Sr₂In₂Se₅ (space group #46) / r2SCAN / calculated energy gap: 0.53 eV